Calculated properties

crystal & system & theory & remark & result \\
\hline
clean, 2×1-reconstructed (001) face of silicon & band of the scissor of AsH2 bonded to Si (one mode per cell) at the reacting site after the step AsH3(g) → AsH2* + H* (at the two atoms of one dimer (bare Si and bare Ge)), A_cell = 2.4 nm² & PBEsol & not checked against measurements; the product may have lower forms & surface-normal component of the infrared intensity per cell 0.3 km/mol \\
alpha-cristobalite SiO2 (101) surface carrying 4.9 × 10¹⁴ single silanols/cm² & band of the bend of OH bonded to Hf and Zr (the higher in wavenumber of 2 such; one mode per cell) at the reacting site after the step Hf-O-H* + ZrCl4 → Hf-O-ZrCl3* + HCl (earlier: HfCl4 binds at O-H and loses Cl as HCl, then H2O replaces the grafted group's Cl with OH, releasing HCl (three times)), A_cell = 1.6 nm² & PBEsol & not checked against measurements; the product may have lower forms; rough, from few k-points & absolute IR intensity A per cell (E ∥ surface, both directions summed) 370 km/mol \\
pristine β-Si3N4(0001) & band of the C-H stretch of CH3 bonded to C (the highest in wavenumber of 3 such; one mode per cell) at the reacting site after the step Hf(NEtMe)4 → Hf(NEtMe)3* + NEtMe*, A_cell = 1.5 nm² & PBEsol & not checked against measurements; the product may have lower forms & surface-normal component of the infrared intensity per cell 0.1 km/mol \\